Calculated properties

Calculations on the second transition state in the aqueous oxidation of the Si-Si bond of Si(SiH3)(OH)2-SiH3 (a cluster model of silicon) by peracetic acid with HF (3 further explicit waters, etchant at 1 mol/L, its parts already together, multistep oxidation; at this point: Si-O forms, Si-Si breaks, O-O breaks and 3 H transfers) with B3LYP-D4/C-PCM yield an interatomic distance r(Si-Si) for the bond to the departing group of 2.419 Å and a modulus of the imaginary frequency ω_i of 394 cm^-1. Calculations on bis(tert-butylimido)bis(dimethylamido)molybdenum adsorbed on a full inhibitor layer of trimethoxy(propyl)silane (bound by Si(nPr)(OMe)3 → SiC5H13O2* + CH2O* + ½ H2; 2.0 per nm²) on bare Mo(110) (1.54 nm² cell) with transition-state theory on rev-vdW-DF2//r²SCAN+rVV10 (remark: not checked against measurements; with estimated vibrations) yield a decadic logarithm of the molecular desorption rate constant in s⁻¹ at 150 °C of 11.9. Calculations on molecularly adsorbed H(acac) on Rh(211) (Hacac: acetylacetone (enol)) with rev-vdW-DF2 (remark: this method missed its lab check on binding energies) yield an adsorption Gibbs free energy ΔG_ads(T, p) at T = 200 °C and p = 10 Pa, harmonic approximation of -0.59 eV, an adsorption Gibbs free energy ΔG_ads(T, p) at T = 300 °C and p = 10 Pa, harmonic approximation of -0.30 eV and an adsorption Gibbs free energy ΔG_ads(T, p) at T = 400 °C and p = 10 Pa, harmonic approximation of -0.01 eV. Calculations on an unsupported (110) nanosheet comprising 6 cationic layers of t-HfO2 (P42/nmc) (orientation referred to a 3.6 Å × 3.6 Å × 5.2 Å cell, in-plane strain ε_xx = ε_yy = -1.5%, uncovered faces) with LDA on r²SCAN+rVV10 geometries (remark: not checked against measurements) yield a total energy of the uncleaved crystal at matching strain relative to that of undeformed monoclinic bulk (space group P21/c) of 108.8 meV per cation. Calculations on CHC(ads) on tetragonal MoSi2(112), Si termination (cell cross-section 1.24 nm^2) with optB88-vdW//rev-vdW-DF2 (remark: not checked against measurements; the surface itself rearranges) yield a ΔE_f per adsorbate at 0.8 nm^-2 vs. CH4(g) and H2(g), mean of 2.39 eV, a ΔE_f per adsorbate at 2.4 nm^-2 vs. CH4(g) and H2(g), mean of 2.55 eV, a ΔE_f per adsorbate at 4.8 nm^-2 vs. CH4(g) and H2(g), mean of 2.86 eV, a ΔE_f per adsorbate at 5.6 nm^-2 vs. CH4(g) and H2(g), mean of 2.86 eV, a ΔE_f per adsorbate at 7.3 nm^-2 vs. CH4(g) and H2(g), mean of 2.99 eV and a ΔE_f per adsorbate at 8.1 nm^-2 vs. CH4(g) and H2(g), mean of 3.05 eV. Calculations on atomic N on the Pt(111) surface (2.1 N atoms/nm², most stable site) with rev-vdW-DF2 yield a lowest of the three N normal-mode frequencies in a rigid host of 482 cm^-1, a second lowest of the three N normal-mode frequencies in a rigid host of 495 cm^-1 and a highest of the three vibrational frequencies of N (host atoms fixed) of 498 cm^-1. With r²SCAN ΔSCF on r²SCAN+rVV10 geometries, we obtain for an F atom (bonded to C; F-C 1.35 Å; one of 3 alike) of intact adsorbed hexafluoroacetylacetone (enol) on adsorbate-free Ru(0001) (areal coverage of 0.99 per square nanometer) (remark: not checked against measurements) a core-level F 1s binding-energy shift (relative to F bonded to C in gaseous Hhfac, 1.35 Å from its heavy neighbour, after adding the adsorbate-free surface's work function) of -2.21 eV, an initial-state part of the F 1s shift (relative to F bonded to C in gaseous Hhfac, 1.35 Å from its heavy neighbour, after adding the adsorbate-free surface's work function) of -0.25 eV and a final-state (screening) part of the F 1s shift (relative to F bonded to C in gaseous Hhfac, 1.35 Å from its heavy neighbour, after adding the adsorbate-free surface's work function) of -1.96 eV. With ωB97M-V/SMD//B3LYP-D4, we obtain for the second transition state for hydrolysis of the Si–Ge bond in the SiGe cluster model SiH(OH)2-GeH3 in water (3 further explicit waters, in pure water, associative path; at this point: Si-Ge breaks) a WBI of the Si–Ge bond to the leaving group of 0.22, an IAO atomic charge at the Si centre of 1.61 e and an IAO charge q(Ge) of the leaving atom of -0.33 e. Calculations on a Si atom (in H5Si2; bonded to 2 H and Si, and to O of the surface) of reacted Si2H6 (split into H5Si2 (on O) and H (on Al)) on bare α-Al2O3(0001) (coverage 0.73 per nm²) with r²SCAN ΔSCF on r²SCAN+rVV10 geometries (remark: its lab check passed, but had no case like this; other products may be lower) yield a Si 2p3/2 core ionization energy (relative to the vacuum level of the surface with no adsorbate, calibrated using one experimental peak) of 106.97 eV. With HSE06 on r²SCAN geometries, we obtain for an O atom (bonded to 1 In, 1 Ga and 2 Zn; 3.44 Å from the defect) at an O vacancy holding one H (charge -1; as H on metal; the missing O was bonded to 1 In, 1 Ga and 1 Zn; nearest metals Ga at 1.8 Å, Zn at 2.1 Å, In at 2.6 Å, Zn at 2.7 Å and Zn at 3.3 Å) in amorphous InGaZnO4 (remark: such values missed their lab check; a learned potential made the glass; it may ionize in a larger cell; metals trap two of the electrons, and in HSE06 such forms are almost never as stable as charge +1; includes a lasting rearrangement of the glass) a ¹⁷O quadrupole coupling C_Q (eQV_zz/h) of -1.14 MHz. With r²SCAN+rVV10, we obtain for a single Mo adatom on the Ag(110) surface a distance to the closest Ag atom at the transition state for the easiest surface hop of 2.77 Å, a saddle-point height over the outermost atom of the clean surface, lowest-energy hopping path of 1.12 Å, a q_Bader at the saddle point of the easiest hop of 0.43 e and a magnitude of the adatom's Hirshfeld magnetic moment (spin only) at the easiest hop's transition state of 4.17 Bohr magnetons. Calculations on a Co_i center in 4H-silicon carbide (μ_tot(q = +1) = 2 μB, μ_tot(q = 0) = 1 μB, q = +1 in a metastable atomic configuration) with HISS + one-dimensional multiphonon theory with HSE06 coupling (remark: one charge is never the lowest (negative U); other routes probably dominate; such values missed their lab check badly, and real capture can be far faster) yield a direct nonradiative multiphonon electron capture cross section at room temperature, initial charge state +1 of 1.6e-21 cm². Calculations on V_O near the a-HfO2/a-SiO2 interface (1.5 Å into the amorphous SiO2 from interface 1, total charge 0, reaction: the O vacancy + H2 → 2 H on its cations) with RPBE (remark: one path at one site in one model; the H2 is bound to the site; not checked against measurements) yield an E_IS − E(site⁰) − E(H2, gas) of 0.52 eV, a saddle-point energy relative to the neutral site and H2 at infinite separation of 0.72 eV and an energy change from the isolated neutral site and gaseous H2 to the final state of -0.06 eV. With r2SCAN meta-GGA, we obtain for an In atom (with a share of the trapped electrons; neighbours O at 2.12, 2.18, 2.20 and 2.33 Å; nearest metal In at 2.98 Å; 1.92 Å from the defect) at an O vacancy (charge 0; the missing O was bonded to 4 In; nearest metals In at 1.7 Å, In at 1.9 Å, In at 2.4 Å, In at 2.7 Å and In at 3.6 Å) in amorphous phase of In-Ga-Zn-O with 2:1:1 cation stoichiometry (remark: a learned potential made the glass) an increase in s-electron count within the atomic sphere relative to the same atom without the defect of 0.08. With ωB97M-V without VV10//ωB97X-D3(BJ), we obtain for gaseous RuCpCl(CO) (name: carbonylchloro(cyclopentadienyl)ruthenium) a μ_tot of 5.21 D. Calculations on a Hg_Si center in β-silicon nitride (net magnetization 1 μB (q = -3), 0 μB (q = -4)) with HSE06 hybrid DFT (remark: it has rearranged away from the named sites; one charge is never the lowest (negative U); an unsure charge correction) yield a configuration coordinate displacement ΔQ for the -3/-4 transition of 4.28 amu^½ Å and a ΔR_max between charge states -3 and -4 of 0.28 Å. Calculations on surface decomposition of CH3CHCH3* to CH3CHCH2* + H* on the Si termination of TiSi2(111) in the C54 phase with harmonic transition-state theory on optB88-vdW//rev-vdW-DF2 (remark: the same calculation in rev-vdW-DF2 missed its lab check on barriers) yield a log10 of the forward rate constant in s⁻¹ at 200 °C of -0.8, a log10 of the forward rate constant in s⁻¹ at 300 °C of 1.5, a log10 of the forward rate constant in s⁻¹ at 400 °C of 3.1 and a base-10 logarithm of the per-site reverse rate constant in s⁻¹ at 300 °C and unit coverages of 5.0. Calculations on the gas-phase reaction ZrCp2Me2 + NH3 → ZrCp2Me(NH2) + CH4 with PBE0-D3(BJ) (remark: not checked against measurements) yield an enthalpy of reaction at 298 K of -103.9 kJ mol⁻¹ and an entropy of reaction, ΔS_rxn (T = 298 K, P = 1 bar) of -20 J/(mol K). With LC-ωPBE-D3(BJ)/SMD//B3LYP-D4, we obtain for the aqueous Si-Si bond oxidation reaction Si(SiH3)F2-SiH3 + HOCl (cluster model of silicon) (3 additional explicit water molecules, 1 M etchant, stepwise oxidation) (remark: this method missed its lab check; in ωB97M-V/SMD it lies below a neighboring minimum, so is no barrier from that side) a Gibbs free energy of the first transition state (Si-O bond formation and H transfer) relative to the separated reactants at 25 °C of 27.5 kJ mol⁻¹. Calculations on gaseous Rh(CO)2⁻ (anion of: dicarbonylrhodium) with ωB97M-V//ωB97X-D3(BJ) yield a ground-state 2S + 1 value of 1. Calculations on the gas-phase dissociative electron attachment e⁻ + CBrI3 → CI3⁻ + Br with CCSD(T)//ωB97X-D3(BJ) (remark: not checked against measurements) yield an E_th (thermochemical, 0 K) of -0.32 eV. With ωB97X-D3(BJ), we obtain for the gas-phase ligand exchange MoBr4 + AlH3 → MoHBr3 + AlH2Br a distance between the Mo and Br atoms of the reacting bond in the first reactant of 2.36 Å, a Mo-Br Mayer BO (reacting bond, reactant 1) of 1.17, a Hirshfeld charge of Mo in the first reactant of 0.49 e, a reacting Al-H bond distance in reactant 2 of 1.59 Å, an Al–H Mayer bond order in the second reactant (reacting bond) of 0.95 and a q_Hirshfeld(Al) in reactant 2 of 0.49 e. Calculations on interstitial H in amorphous Ga-Zn oxide (Ga:Zn = 5:1) (174-atom sample no. 8) with HSE06 (relaxed in HSE06) + transition-state theory with r²SCAN prefactors (remark: a learned potential made the glass; the activation energy is too high, to judge by measurements) yield a log10 of the defect diffusivity in cm²/s, charge +1, 100 °C of -18.7, a log10 of the defect diffusivity in cm²/s, charge +1, 200 °C of -14.9, a log10 of the defect diffusivity in cm²/s, charge +1, 300 °C of -12.4 and a log10 of the defect diffusivity in cm²/s, charge +1, 400 °C of -10.7. With PBE0-D3(BJ)/SMD//B3LYP-D4, we obtain for the cleavage of the Si–N bond of the silicon nitride cluster model Si(NHSiH3)2F-NHSiH3 by H3PO4 in aqueous solution (plus 3 explicit H2O, etchant conc. 1 M, proceeding associatively on a path other than the lowest found) (remark: this method missed its lab check; ωB97M-V's Si-N barriers are far below those from measured etch rates) a maximum Gibbs energy rise from the reactants or any minimum to a later transition state at 25 °C of 47.8 kJ mol⁻¹.